Calculations on Mg7ZnS8 (Cmmm) with HSE06 yield a calculated widest gap near the Fermi level of 2.888 eV and a calculated gap between filled and empty levels of 2.888 eV.

Calculations on neutral V_Ga (site 2 of 4) in Ga4Al2N5P (P3m1) (36-site supercell) with PBE yield a density of states within about 0.4 eV of the Fermi level of 0.169 states/eV per atom.

With r²SCAN, we obtain for the (001) surface of wulfenite (PbMoO4) (I41/a) (9.0 Å film) an electron affinity of 4.35 eV.

With PBEsol, we obtain for neutral Pb_S in SnPbSSe (R3m) (28-site supercell) a mean outward shift of the defect site's first shell of neighbours of 0.120 Å and a largest shift of a host atom of 0.137 Å.

Calculations on the (010) surface of BeCd2SSe2 (Imm2) (18.4 Å film) with PBE yield an ionization potential of 5.41 eV.

With r²SCAN, we obtain for a two-dimensional structure of Ga4Te2SeS (Pm) (2L) (remark: doubtful) an electron affinity of 4.15 eV.

With LDA, we obtain for Ti substituting for Sb (site 2 of 3) in a sheet of ScSb3Se2Te4 (1 in 6) (remark: doubtful) a work function of 4.26 eV.

With r2SCAN+D3(BJ), we obtain for the (111) surface plane of fcc elemental silver (12.0 Å thin film) a density of states within about 0.2 eV of the Fermi level of 0.279 states/eV per atom.